optB86b-vdW predicts that a neutral Sn vacancy in α-SnO (P4/nmm) (under +0.5% of biaxial strain in the (001) plane, 32-atom cell, O-rich) (remark: doubtful: it includes the strain energy of another functional's geometry) has a formation enthalpy of -0.7 eV.
DFT-PBE gives C15 CaAl2 (Fd-3m) a mean density of states in a window of roughly ±0.4 eV centred on E_F of 0.483 states/eV per atom.
DFT-PBEsol predicts that Nb2AsP (Pc) has a length of lattice vector a of 4.778 Å, a b-axis length of 4.778 Å, a c of 6.205 Å, a ρ_calc of 7.410 g cm⁻³, a mean nearest-neighbor separation of 2.545 Å and a lattice parameter β (conventional cell) of 112.6 degrees.
MACE-MPA-0 (machine-learned potential) gives the (111) surface of Cs2SnI6 (Fm-3m) (20.9 Å film) a γ_surf of 0.0 J m-2.
DFT (r2SCAN) predicts that hawleyite (CdS) has a calculated largest energy gap near the Fermi level of 1.593 eV and a calculated E_LUMO − E_HOMO of 1.593 eV. As measured, CdS (F-43m) has a band gap of 2.4 eV (sphalerite).
DFT (LDA) gives the (110) surface of rock-salt ZrN (Fm-3m) (6.4 Å film) a mean density of states in a window of roughly ±0.2 eV centred on E_F of 0.430 states/eV per atom.
DFT-PBEsol gives a (11-20)-oriented InAlN2 surface (P3m1) (6.6 Å thick film) a valence band maximum below the vacuum level of 5.5 eV.
DFT-PBE predicts that a free-standing 2D crystal of HfSe2 has an electron affinity (EA) of 4.9 eV.
DFT (LDA) predicts that a neutral C monovacancy in KMo2AgC2 (P-6m2) (24 atoms per supercell, pure elements as reference) (remark: doubtful: it includes the strain energy of another functional's geometry) has a formation enthalpy of 1.0 eV.
AM05 gives Heusler VMn2Al (remark: doubtful) a mean density of states in a window of roughly ±0.4 eV centred on E_F of 0.725 states/eV per atom, a spin polarisation near the Fermi level of -75.77 % and a highest spin magnetic moment among all atomic sites of 1.357 Bohr magnetons. Experimentally, it has an ordered moment of 1.5 μB (L21, for Mn, 298 K, neutron powder diffraction).
DFT-PBE predicts that t-ZrO2 (remark: doubtful) has a directional harmonic mean hole mass ⟨1/m_h*⟩⁻¹ of 1.563 m₀.
DFT-PBEsol gives a (100)-oriented AgPt3Au2 surface (C2) (9.3 Å thick film) a mean density of states in a window of roughly ±0.2 eV centred on E_F of 0.855 states/eV per atom.